We ran r2SCAN+rVV10 on rs-Al0.67Sc0.33N with 12.5% Hf and 4.17% charge-compensating vacancies on the cation sites (fully relaxed, single Al24Sc16Hf6N48 SQS) and found that its mean atomic charge of Al from Bader analysis is 2.52 e, its mean atomic charge of Sc from Bader analysis is 1.89 e, its mean atomic charge of Hf from Bader analysis is 2.38 e and its mean atomic charge of N from Bader analysis is -2.19 e. We ran HSE06 on r2SCAN geometries on an In atom (bonded to 6 O; 3.78 Å from the defect) at interstitial H (charge +1; as a hydroxyl; nearest metals Ga at 2.4 Å, In at 2.6 Å, In at 2.7 Å, In at 2.8 Å and In at 3.1 Å) in amorphous InGaZnO_x (In/Ga/Zn molar ratio 2/1/3) (remark: such values missed their lab check, which had only other elements; a learned potential made the glass) and found that its C_Q(¹¹⁵In) is -234 MHz. When the reaction O-H* + LaCp3 → O-La(C5H5)2* + CpH (LaCp3 = tris(cyclopentadienyl)lanthanum) on amorphous SiO2 surface bearing 4.1 OH groups per nm² (10 Pa gas pressure, 1.45 nm² cell) is calculated with transition-state theory on optB88-vdW//r2SCAN+rVV10 (remark: r2SCAN+rVV10 missed its lab check on sticking probabilities; one patch of a glass that a learned potential made; the slab has a lower form), the Arrhenius activation energy at 250 °C, relative to the adsorbed state is 0.50 eV, the log k (base 10, k in s⁻¹) for the surface reaction from the adsorbed state at 250 °C is 7.6, the log10 of the reverse rate constant in s⁻¹ at 250 °C is 5.3 and the lg of the reactive collision probability at the surface at 250 °C is 0.0. We ran r2SCAN+rVV10 on rescaled rev-vdW-DF2 geometries on H in-diffusion at Al/Ni-terminated NiAl(110) (1.4 H nm⁻², initial state: lowest-energy site ≤ 2.15 Å deep, final state: lowest-energy site 2.15–4.3 Å deep) (remark: not checked against measurements) and found that its overall activation energy (no ZPE) is 0.64 eV. We ran rev-vdW-DF2 on the transition state for diffusion of O into the Si-terminated C54-TiSi2(111) surface (axes a < b < c, the most weakly bound atom of an adsorbed layer of 4.4 O atoms/nm² (3 per cell), with the others left on the surface, between its most stable site on the surface and that up to 2.15 Å deep) (remark: the clean surface is partly reconstructed) and found that its frozen-host vibration frequency of the oxygen atom for the softer of its two modes transverse to the path is 298 cm-1 and its higher of the two O vibrational frequencies perpendicular to the path (host atoms fixed) is 664 cm-1. We ran DFT-r2SCAN on a Zn atom (bonded to 4 O; 3.26 Å from the defect) at interstitial H (charge -1; as a hydroxyl; nearest metals In at 2.6 Å, Zn at 2.6 Å, In at 2.6 Å, In at 2.6 Å and Zn at 2.7 Å) in amorphous InGaZnO_x (In/Ga/Zn molar ratio 2/1/1) (remark: such values missed their lab check; a learned potential made the glass; it may ionize in a larger cell; metals trap two of the electrons, and in HSE06 such forms are almost never as stable as charge +1) and found that its ⁶⁷Zn quadrupolar coupling constant C_Q is -23.0 MHz and its asymmetry parameter of the nuclear quadrupole interaction is 0.39. When a freestanding Al2O3 thin film with (001) surfaces and 6 cation layers derived from the bulk θ structure (C2/m) (2×1 slab supercell, top and bottom each binding 1 NH3 per 34 Å² cell, (hkl) in the 11.8 × 2.9 × 5.6 Å setting) is calculated with r2SCAN+rVV10 (remark: not checked against measurements; sensitive to the arrangement of H; the k-mesh can miss a band edge), the VBM depth below the mean vacuum level of the two faces is 6.62 eV, the electron affinity χ (two-surface average) is 2.23 eV and the calculated Eg (counting any surface states) is 4.4 eV. We ran CCSD(T)//ωB97X-D3(BJ) on gaseous CuHCl (name: chlorohydridocopper) (remark: not checked against measurements) and found that its vertical IP is 10.86 eV, its adiabatic ionization energy (rearranged cation) is 7.21 eV, its VEA is 3.59 eV, its adiabatic electron affinity is 3.57 eV and its vertical detachment energy of the anion is 3.65 eV. When the gas-phase reaction Ge(NEt2)4 → Ge(NHEt)(NEt2)3 + C2H4 is calculated with transition-state theory on ωB97M(2)//PBE0-D3(BJ) (remark: not checked against measurements), the log10 k∞ (s⁻¹) at 200 °C is -17.0, the log10 k∞ (s⁻¹) at 300 °C is -11.7 and the log10 k∞ (s⁻¹) at 400 °C is -8.0. When an In atom (with a share of the trapped electrons; neighbours O at 2.08, 2.31, 2.38 and 2.38 Å; nearest metal Zn at 2.53 Å; 2.63 Å from the defect) at an O vacancy (charge 0; the missing O was bonded to 2 In and 2 Zn; nearest metals Zn at 1.7 Å, In at 2.2 Å, In at 2.6 Å, Zn at 3.0 Å and Ga at 3.1 Å) in amorphous In-Ga-Zn oxide (In:Ga:Zn = 1:1:2) is calculated with r2SCAN ΔSCF (remark: not checked against measurements; a learned potential made the glass), the indium 3d core-level binding energy minus its mean value in the film without defects is -0.40 eV. We ran LAK on r2SCAN geometries on an In atom (bonded to 5 O at 2.10 to 2.25 Å) in amorphous In-Ga-Zn oxide (In:Ga:Zn = 3:1:1) (defect-free, quenched sample 2) (remark: such values missed their lab check, which had only other elements; a learned potential made the glass) and found that its C_Q(¹¹⁵In) is -168 MHz. When cyclo[C(C(C)(CH3))CHCHC(CH2)CHCH] adsorbed on Ru(0001) is calculated with optB88-vdW//rev-vdW-DF2 (remark: the same calculation in rev-vdW-DF2 missed its lab check), the E_f (vs. CH4(g), H2(g)) is 7.32 eV.